| Formula | System | Theory | ρλ along the a axis at constant λ [×10⁻¹⁶ Ω m²] | (ρ₀λ)_c, constant mean free path [×10⁻¹⁶ Ω m²] | ρ·λ (constant-MFP model, with ρ taken as 3/Tr σ) [×10⁻¹⁶ Ω m²] |
|---|---|---|---|---|---|
| Chevrel phase Mo6CaS8 | cell and coordinates from the r²SCAN meta-GGA | HSE06 | 46.6 | 36.2 | 42.6 |